Formula & System & Method & Remark & Passivation energy with respect to molecular N2 for EF at midgap of amorphous InGa3Zn2O8 (exothermic < 0) [eV] & Defect passivation energy using NH3 precursor, 3/2 H2 released, mid-gap Fermi level of amorphous InGa3Zn2O8 (negative = energy released) [eV] \\
\hline
oxygen vacancy with incorporated nitrogen near the interface between amorphous Al2O3 and the amorphous InGa3Zn2O8 beneath it & a-Al2O3 side of interface 1, d = 0.7 Å & HISS & one site in one model; a lower structure may be missing; includes a wider rearrangement of the stack; not checked against measurements & 3.38 & 4.60 \\